Calculated properties

Crystal  Symmetry  Case  Theory  Result
NiGa2Se4  P-3m1  -  r2SCAN meta-GGA  volume per atom 23.3 A^3/atom
monoclinic ScBiCa2O6  P21/c  -  GGA-PBEsol  formation energy per atom -2.53 eV atom⁻¹
tetragonal Sn5Ru8Nb3Sr2Na  P4/mmm  -  r2SCAN+rVV10  density ρ 8.03 g/cm^3; decomposition energy (negative if stable) 16 meV per atom; cohesion energy 5.45 eV atom⁻¹; Fermi-level density of states 0.24 per eV per atom
trigonal Sn9Ta7Ti11C12  P31m  -  r2SCAN meta-GGA  calculated band gap 0.00 eV
trigonal Ti10Si3B17  P-3m1  -  r2SCAN meta-GGA  specific surface energy of the easiest face in its most favourable termination 0.53 J/m2; Φ (lowest-energy face, lowest-energy termination) 4.89 eV; exposed Si fraction on the most stable surface (top view) 98 %
tetragonal BeBa5B2N6  P4/mmm  neutral Ba vacancy defect (Vac_{Ba}), Ba-rich limit  r2SCAN+rVV10  formation enthalpy 3.76 eV
tetragonal HgMg2F6  P42/mnm  -  HSE06 hybrid DFT  calculated min. direct gap 5.27 eV
tetragonal GaInCd2Ge2N6  I-42d  -  r2SCAN meta-GGA  formation energy per atom -0.17 eV atom⁻¹
K4Mn15S21  C2/m  -  r2SCAN meta-GGA  formation energy per atom -1.05 eV atom⁻¹
hexagonal TlHgPt  P-62m  -  DFT-LDA  net magnetization 0.00 μB per atom
monoclinic Li2WO4·H2O  P21  -  r2SCAN meta-GGA  net magnetization 0.00 μB per atom
hexagonal Hf2GeB2  P-6m2  -  r2SCAN meta-GGA  volume per atom 13.4 A^3/atom
Na2Ti9N12  C2/m  -  r2SCAN meta-GGA  net magnetization 0.00 μB per atom
orthorhombic Al2Ga4AuAg2Li3O12  Cmcm  (100)-oriented surface  r2SCAN meta-GGA  γ_surf 1.40 J/m2
monoclinic MgY2SiO6  P21/c  -  r2SCAN0  volume per atom 10.2 A^3/atom
tetragonal InBe2AgTe4  I-4  -  HSE06 hybrid DFT  calculated min. direct gap 1.66 eV; calculated band gap with SOC 1.38 eV
L12 ZrIr3  Pm-3m  -  r2SCAN meta-GGA  formation energy per atom -0.80 eV atom⁻¹
hexagonal InBaGe4N7  P63mc  -  r2SCAN meta-GGA  ε∞ (r2SCAN) 5.65
CaEu2Zn  P4/mmm  -  r2SCAN meta-GGA  density ρ 4.93 g/cm^3; decomposition energy (negative if stable) -5 meV per atom; cohesion energy 2.13 eV atom⁻¹; Fermi-level density of states 0.78 per eV per atom
monoclinic PtNiTi2  P21/m  spin-unpolarized  r2SCAN meta-GGA  calculated band gap 0.00 eV
wolframite-type MoNiO4  P2/c  -  r2SCAN+rVV10  density ρ 5.83 g/cm^3; decomposition energy (negative if stable) -83 meV per atom; cohesion energy 5.60 eV atom⁻¹
hexagonal AcI3  P63/m  -  r2SCAN meta-GGA  density ρ 5.83 g/cm^3; decomposition energy (negative if stable) -305 meV per atom; cohesion energy 3.68 eV atom⁻¹
cubic Tc4Zr5  I-43m  -  r2SCAN meta-GGA  calculated band gap 0.00 eV
Pd5Tl2Ge  Pbam  -  r2SCAN meta-GGA  net magnetization 0.00 μB per atom